Simulation summary

Calculations on a free-standing (110) film of 6 cation layers cut from rutile (P42/mnm) GeO2 (2×1 cell, bare, doped with 1 Hf for Ge per 36 Å² cell, dopants in the middle layers) with one-shot HSE06 on r2SCAN+rVV10 orbitals and geometries (remark: not checked against measurements) yield a solution energy (taking up monoclinic HfO2 and giving off rutile GeO2) of 1.447 eV per Hf.